DFT results

Zn5Be4Fe3Si6O24 [P1]; r2SCAN+U, at 300 K with vibrations; r2SCAN+U volume at room temperature including vibrational effects: 10.29 Å3/atom
BeFeSiO4 [R-3]; r2SCAN+U, at 300 K with vibrations; r2SCAN+U volume at room temperature including vibrational effects: 10.66 Å3/atom
Pt2TiO6 [Pnma]; r2SCAN+U, at 300 K with vibrations; r2SCAN+U volume at room temperature including vibrational effects: 11.69 Å3/atom
MgMnTi2O6 [R3]; r2SCAN+U, at 300 K with vibrations; r2SCAN+U volume at room temperature including vibrational effects: 10.70 Å3/atom
Tm2Mo2O7 [P1]; r2SCAN+U, at 300 K with vibrations; r2SCAN+U volume at room temperature including vibrational effects: 12.28 Å3/atom
Sr6Ni5O15 [R32]; r2SCAN+U, at 300 K with vibrations; r2SCAN+U volume at room temperature including vibrational effects: 12.57 Å3/atom
CaMn4O5 [P-1]; r2SCAN+U, at 300 K with vibrations; r2SCAN+U volume at room temperature including vibrational effects: 11.66 Å3/atom
K3CuO2 [P4_12_12]; r2SCAN+U, at 300 K with vibrations; r2SCAN+U volume at room temperature including vibrational effects: 20.64 Å3/atom